DD-RSH-CAM run on Zn4SeS3 (P-43m), substitutional Te impurity at the Se site, alloy with an ordered atomic arrangement finished: nearest-neighbour Te–S distance, charge state +2 = 2.48 angstrom, displacement of Te from the lattice site in charge state +2 = 0.62 angstrom